DFT results

Formula; Case; Functional; Remark; Isotropic ⁶⁹Ga hyperfine coupling a [MHz]; Axial ⁶⁹Ga hyperfine coupling b (A∥ = a + 2b) [MHz]
wurtzite GaN; substitutional Cr on the Ga site (Cr_Ga), charge -1, spin 2, about C3v symmetry, nucleus: Ga with 4 N at 1.91 to 1.96 Å, 3.19 Å from the atom with the most spin, mean of 3 alike; r2SCAN on HSE06 geometries; "the isotropic part lacks core polarization; in a test radical the isotropic part was over 25% off the all-electron value"; 9.34; 0.58